Within r2SCAN, orthorhombic In4Ga2Bi (Cmmm) is found to have an interband imaginary permittivity ε″ at 3 eV of 8.3 and an interband imaginary permittivity ε″ at 5 eV of 2.1. rhombohedral Sr2RhIrZn6 (R-3m) was studied in r2SCAN, where its interband imaginary permittivity ε″ at 0.5 eV equals 42, its interband imaginary permittivity ε″ at 0.75 eV equals 25, its interband imaginary permittivity ε″ at 1 eV equals 17, its interband imaginary permittivity ε″ at 1.25 eV equals 16, its interband imaginary permittivity ε″ at 1.5 eV equals 11 and its interband imaginary permittivity ε″ at 2 eV equals 9.7.